(101)-oriented α-cristobalite SiO2 with a single-silanol surface concentration of 4.9 × 10¹⁴ cm⁻², surface O atom (bonded to H and Si, and to Hf of the adsorbate; level with the adsorbate-free surface's top heavy atom) beside the adsorbed product of the step Hf-O-H* + SiH3(NiPr2) → Hf-O-SiH3* + HNiPr2 (earlier: HfCl4 binds at O-H and loses Cl as HCl, then H2O replaces the grafted group's Cl with OH, releasing HCl (three times)), at a coverage of 0.61/nm²; PBEsol ΔSCF on r2SCAN+rVV10 geometries (remark: its lab check passed, but had no case like this; the product may have lower forms); O 1s BE (vs. E_vac of the adsorbate-free surface, one-point calibration to experiment) 539.58 eV; O 1s chemical shift referenced to the substrate's own O 1s line 1.64 eV
pristine (0001) facet of α-phase Al2O3, surface O atom (bonded to 5 Al; 2.2 Å below the adsorbate-free surface's top heavy atom; one of 3 alike) beside reacted SiH3Cl (split into SiH3 (on O) and Cl (on Al)), at a coverage of 0.73/nm²; r2SCAN ΔSCF on r2SCAN+rVV10 geometries (remark: its lab check passed, but had no case like this; other products may be lower); O 1s BE (vs. E_vac of the adsorbate-free surface, one-point calibration to experiment) 535.86 eV; O 1s chemical shift referenced to the substrate's own O 1s line 0.52 eV; O 1s XPS shift due to initial-state effects, measured from the substrate's own peak 0.55 eV; final-state contribution to the O 1s core-level shift relative to the substrate peak -0.03 eV
OH-terminated m-HfO2(-111) (terminal OH: 2.3 nm⁻², bridging OH: 2.3 nm⁻²), surface O atom (bonded to H and Hf, and to Si of the adsorbate; 0.1 Å above the adsorbate-free surface's top heavy atom) beside intact adsorbed SiF4, at a coverage of 0.76/nm²; PBEsol ΔSCF on r2SCAN+rVV10 geometries (remark: its lab check passed, but had no case like this); O 1s BE (vs. E_vac of the adsorbate-free surface, one-point calibration to experiment) 537.77 eV; O 1s chemical shift referenced to the substrate's own O 1s line 2.42 eV
gaseous bis(1-dimethylamino-2-methyl-2-propoxo)tin (Sn(dmamp)2), O atom (bonded to C and Sn; one of 2 alike), gas phase, single molecule; r2SCAN ΔSCF on r2SCAN+rVV10 geometries; vacuum-referenced O 1s core-level binding energy calibrated against one experimental peak 535.19 eV; O 1s core-level shift with respect to O bound to 2 H atoms in gaseous H2O -4.71 eV; initial-state contribution to the O 1s core-level shift relative to O bonded to 2 H in gas-phase H2O -1.90 eV; final-state term of ΔBE(O 1s) vs. gas-phase H2O (reference O bonded to 2 H) -2.81 eV